Computed values

- cubic cadmium(II) selenide (#216): evGW0@r2SCAN theoretical bandgap energy 1.4 eV; vs experiment: band gap = 1.7 eV (zincblende, 300 K)
- HfTaAu (#129): DFT (r2SCAN) theoretical bandgap energy 0.0 eV
- TiNb2Cr (P4/mmm): DFT (PBEsol) theoretical bandgap energy 0.0 eV
- MoNb2Si2 (#127): DFT (r2SCAN) theoretical bandgap energy 0.0 eV